{"formula": "cubic Ni1 Sr8", "sg": "Fm-3m", "xc": "r2SCAN", "plasma energy [eV]": 2.71, "Fermi velocity vF (rms) [×10⁵ m/s]": 4.87, "product of resistivity and mean free path [×10⁻¹⁶ Ω m²]": 34.2, "current spin polarization [%]": 17}
{"formula": "orthorhombic Ir3 Mo2 V1", "sg": "Pmmm", "xc": "r2SCAN", "plasma energy [eV]": 6.68, "Fermi velocity vF (rms) [×10⁵ m/s]": 6.03, "product of resistivity and mean free path [×10⁻¹⁶ Ω m²]": 7.21, "minimum plasma frequency [eV]": 6.59, "largest principal value of ωp [eV]": 6.79, "ρλ product along the best axis [×10⁻¹⁶ Ω m²]": 6.40}
{"formula": "orthorhombic Al1 Ba1 Pt1", "sg": "Pnma", "xc": "r2SCAN", "plasma energy [eV]": 2.90, "Fermi velocity vF (rms) [×10⁵ m/s]": 3.81, "product of resistivity and mean free path [×10⁻¹⁶ Ω m²]": 24.0, "minimum plasma frequency [eV]": 2.39, "largest principal value of ωp [eV]": 3.53, "ρλ product along the best axis [×10⁻¹⁶ Ω m²]": 17.7}
{"formula": "hexagonal Ni1 P1 Y1", "sg": "P-6m2", "xc": "r2SCAN", "plasma energy [eV]": 4.15, "Fermi velocity vF (rms) [×10⁵ m/s]": 4.96, "product of resistivity and mean free path [×10⁻¹⁶ Ω m²]": 14.9, "minimum plasma frequency [eV]": 3.68, "largest principal value of ωp [eV]": 4.37, "ρλ product along the best axis [×10⁻¹⁶ Ω m²]": 14.5}
{"formula": "monoclinic Ge3 Yb2 Zn3", "sg": "C2/m", "xc": "r2SCAN", "plasma energy [eV]": 2.34, "Fermi velocity vF (rms) [×10⁵ m/s]": 2.83, "product of resistivity and mean free path [×10⁻¹⁶ Ω m²]": 27.0, "minimum plasma frequency [eV]": 2.00, "largest principal value of ωp [eV]": 2.86, "ρλ product along the best axis [×10⁻¹⁶ Ω m²]": 18.0}
{"formula": "orthorhombic Ga1 Ir4 Ta3", "sg": "Pmmm", "xc": "r2SCAN", "plasma energy [eV]": 5.87, "Fermi velocity vF (rms) [×10⁵ m/s]": 5.86, "product of resistivity and mean free path [×10⁻¹⁶ Ω m²]": 9.11, "minimum plasma frequency [eV]": 2.78, "largest principal value of ωp [eV]": 7.37, "ρλ product along the best axis [×10⁻¹⁶ Ω m²]": 5.70}
{"formula": "tetragonal ordered MgIn0.5Al0.5", "sg": "P4/mmm", "xc": "r2SCAN", "plasma energy [eV]": 9.00, "Fermi velocity vF (rms) [×10⁵ m/s]": 13.3, "product of resistivity and mean free path [×10⁻¹⁶ Ω m²]": 8.42, "minimum plasma frequency [eV]": 8.09, "largest principal value of ωp [eV]": 9.42, "ρλ product along the best axis [×10⁻¹⁶ Ω m²]": 7.82}
{"formula": "orthorhombic Ca2 Pt1 Y1", "sg": "Amm2", "xc": "r2SCAN", "plasma energy [eV]": 3.12, "Fermi velocity vF (rms) [×10⁵ m/s]": 4.39, "product of resistivity and mean free path [×10⁻¹⁶ Ω m²]": 23.5, "minimum plasma frequency [eV]": 2.30, "largest principal value of ωp [eV]": 3.59, "ρλ product along the best axis [×10⁻¹⁶ Ω m²]": 19.0}
{"formula": "Nb3Ru3Ir2", "sg": "Pmmm", "xc": "r2SCAN", "plasma energy [eV]": 4.95, "Fermi velocity vF (rms) [×10⁵ m/s]": 4.85, "product of resistivity and mean free path [×10⁻¹⁶ Ω m²]": 10.7, "minimum plasma frequency [eV]": 4.05, "largest principal value of ωp [eV]": 5.36, "ρλ product along the best axis [×10⁻¹⁶ Ω m²]": 8.68}
{"formula": "orthorhombic Au3 Y4 Zn1", "sg": "Pmm2", "xc": "r2SCAN", "plasma energy [eV]": 2.81, "Fermi velocity vF (rms) [×10⁵ m/s]": 2.89, "product of resistivity and mean free path [×10⁻¹⁶ Ω m²]": 20.7, "minimum plasma frequency [eV]": 2.26, "largest principal value of ωp [eV]": 3.49, "ρλ product along the best axis [×10⁻¹⁶ Ω m²]": 13.9}
{"formula": "rhombohedral Ag1 S8 Sn3 Tl2", "sg": "R3m", "xc": "r2SCAN+rVV10", "plasma energy [eV]": 0.73, "Fermi velocity vF (rms) [×10⁵ m/s]": 1.35, "product of resistivity and mean free path [×10⁻¹⁶ Ω m²]": 160, "minimum plasma frequency [eV]": 0.72, "largest principal value of ωp [eV]": 0.74, "ρλ product along the best axis [×10⁻¹⁶ Ω m²]": 132}
{"formula": "orthorhombic In4 Ir1 Ni1 Y2", "sg": "Amm2", "xc": "r2SCAN", "plasma energy [eV]": 3.71, "Fermi velocity vF (rms) [×10⁵ m/s]": 4.49, "product of resistivity and mean free path [×10⁻¹⁶ Ω m²]": 17.4, "minimum plasma frequency [eV]": 3.12, "largest principal value of ωp [eV]": 4.33, "ρλ product along the best axis [×10⁻¹⁶ Ω m²]": 13.7}
{"formula": "cubic Mn1 Ni2 Si1", "sg": "Fm-3m", "xc": "r2SCAN", "plasma energy [eV]": 6.41, "Fermi velocity vF (rms) [×10⁵ m/s]": 5.99, "product of resistivity and mean free path [×10⁻¹⁶ Ω m²]": 7.90, "current spin polarization [%]": 58}
{"formula": "trigonal Ga1 O6 Pb1 Te1", "sg": "P-31c", "xc": "r2SCAN", "plasma energy [eV]": 2.65, "Fermi velocity vF (rms) [×10⁵ m/s]": 3.80, "product of resistivity and mean free path [×10⁻¹⁶ Ω m²]": 28.0, "minimum plasma frequency [eV]": 2.36, "largest principal value of ωp [eV]": 3.15, "ρλ product along the best axis [×10⁻¹⁶ Ω m²]": 21.1}
{"formula": "AgSnSe2", "sg": "P4/mmm", "xc": "r2SCAN", "plasma energy [eV]": 5.05, "Fermi velocity vF (rms) [×10⁵ m/s]": 6.79, "product of resistivity and mean free path [×10⁻¹⁶ Ω m²]": 13.5, "minimum plasma frequency [eV]": 4.50, "largest principal value of ωp [eV]": 6.00, "ρλ product along the best axis [×10⁻¹⁶ Ω m²]": 10.2}
{"formula": "V2MnFe", "sg": "P4/mmm", "xc": "r2SCAN", "plasma energy [eV]": 4.78, "Fermi velocity vF (rms) [×10⁵ m/s]": 5.50, "product of resistivity and mean free path [×10⁻¹⁶ Ω m²]": 12.6, "minimum plasma frequency [eV]": 4.75, "largest principal value of ωp [eV]": 4.80, "ρλ product along the best axis [×10⁻¹⁶ Ω m²]": 12.4}